{"formula": "gas-phase protolysis Pt(CH3)(NH2)(cod) + NH3 → Pt(NH2)2(cod) + CH4", "case": "cod: 1,5-cyclooctadiene", "xc": "ωB97X-D3(BJ)", "r(Pt–N) for the bond formed in the first product [angstrom]": 1.98, "MBO(Pt–N) for the new bond in the first product": 0.86, "Hirshfeld partial charge on the Pt atom of the first product [e]": 0.46, "H–C internuclear separation for the new bond in the second-listed product [angstrom]": 1.10, "Mayer bond index for the H-C bond formed in the second product": 1.00}